Computed values

[the RPA on formation and cohesion (on r2SCAN's orbitals)] IrS4 in P2_1/m, #11: formation energy by the RPA = -0.22 eV per atom, cohesive energy by the RPA = 3.86 eV per atom
[G0W0 from r2SCAN (with r2SCAN's spin-orbit coupling added)] Ag2Al2TeSe3 in C2: theoretical least direct gap by G0W0 with spin-orbit coupling = 2.42 eV, theoretical excess of the least direct gap over the band gap by G0W0 with spin-orbit coupling = 0.00 eV
[DFT (r2SCAN)] CaTcO3 in Pnma, neutral O vacancy, O-rich: formation energy = 4.86 eV
[DFT (r2SCAN)] CuGa2Te4 in I-4, #82: density = 5.77 g/cm³, energy above competing phases = 40 meV/atom, cohesive energy = 2.97 eV/atom, states at Fermi level = 0.55 per eV per atom
[DFT (r2SCAN)] Eu3V2O7 in I4/mmm: bulk modulus = 177 GPa
[LDA against the same structure relaxed again] LaZnGa in P6_3/mmc, #194, compare: structure: energy in LDA above the lower structure in its try's report = 27 meV per atom
[r2SCANh] Bi15Sc16GaO48 in R3, #146: theoretical band gap = 4.23 eV
[r2SCAN+U] MgNi15Si8O32 in C2/m, #12 (remark: the magnetic order is undecided): largest atomic moment = 1.70 μB, magnetisation = 0.04 T, lead of parallel spins over the best other order = -2 meV per magnetic atom
[HSEsol] Ag8In8Te15Cl in C2, #5: magnetic moment = 0.00 μB per atom
[DFT (r2SCAN)] Tl6WO12 in R-3, #148: density = 10.27 g/cm³, energy above competing phases = -3 meV/atom, cohesive energy = 3.98 eV/atom
[DFT (r2SCAN)] Hf3Zn5 in Cmcm, #63: density = 10.64 g/cm³, energy above competing phases = 37 meV/atom, cohesive energy = 3.55 eV/atom, states at Fermi level = 0.51 per eV per atom
[r2SCAN+rVV10] Pb2CdTeO6 in P2_1/c, #14, (101) facet: surface energy = 0.87 J/m²
[vdW-DF-cx] PdS in R-3m, (0001) surface: surface energy = 0.34 J/m²
[r2SCAN+U] Fe2O(PO4) in C2/c: bulk modulus = 166 GPa
[r2SCAN+U] double perovskite Ca2CoTaO6: formation energy = -2.87 eV per atom
[r2SCANh] Sc7Al24SbN32 in Cm, #8, without spin polarization: formation energy = -1.49 eV per atom
[hybrid DFT (HSE06)] Ca6HfO8 in Fm-3m: formation energy = -3.15 eV per atom
[RPA, on RPBE's structures] LiPd6As in P4/mmm, #123, (001) facet, sites: 2: adsorption energy of H in the RPA = -0.56 eV, adsorption energy of CO in the RPA = -1.56 eV, adsorption energy of H less that of CO in the RPA = 1.00 eV
[DFT (r2SCAN)] Ti5Si4 in Pnma, #62, dilute limit of Mg doping: heat of solution of Mg on Ti's site = 1.04 eV, heat of solution of Mg on Ti's site at saturation = 1.04 eV, change of volume by one atom of Mg on Ti's site = 2.7 Å³
[DFT (r2SCAN)] Na7Ti16O32 in Pm, #6: theoretical band gap = 0.00 eV
[G0W0 from r2SCAN] BaGaH5 in Pmn21: theoretical band gap by G0W0 = 5.31 eV
[DFT (r2SCAN)] Fe3GaSi2 in P4/mmm: bulk modulus = 248 GPa
[r2SCAN+rVV10] CdGaSbTe in Pmn2_1, #31: volume = 31.3 Å³ per atom
[DFT (PBEsol)] HfCuGa in P6_3/mmc, #194: bulk modulus = 142 GPa